Within r²SCAN, cleavage through a sheet of P on Si sites in the (111) plane of CoSi2 (space group Fm-3m) (fluorite-type structure, 2.05 P per nm² or 1 per 4 primitive cells of the plane, neutral cell, cut between atomic planes 1.53 Å apart, with Si outermost on both sides) (remark: not checked against measurements) is found to have a change in relaxed work of separation per P atom (bulk-to-surface segregation energy, negative if embrittling) of -0.84 eV, a relaxed (W_sep − W_sep,pure)/W_sep,pure of -8.2 % and a relaxed W_sep (total for the two surfaces) of 3.08 J/m².